low-cristobalite SiO2(101) carrying 4.9 single (Q³) SiOH groups per 100 Å², reaction O-AlEt2* + H2O2 → O-AlEt(OOH)* + C2H6 (co-reactant's ligand exchange; following O-H* + AlEt3 → O-AlEt2* + C2H6; the grafted Al is bonded to one O and one OH of the surface), simulation cell of area 1.63 nm² | transition-state theory on HSE06-D3(BJ)//r²SCAN+rVV10 with a CCSD(T) cluster correction (remark: r2SCAN+rVV10 missed its lab check on barriers) | log10 of the number of barrier crossings per second per free site from the gas at 1 Torr and 100 °C -0.4 | log10 of the number of barrier crossings per second per free site from the gas at 1 Torr and 200 °C -0.3 | log10 of the number of barrier crossings per second per free site from the gas at 1 Torr and 300 °C -0.2 | log10 of the number of barrier crossings per second per free site from the gas at 1 Torr and 400 °C -0.1 | lg(k/s⁻¹) for passage over the barrier from the adsorbed state at 100 °C 1.2 | lg(k/s⁻¹) for passage over the barrier from the adsorbed state at 200 °C 3.6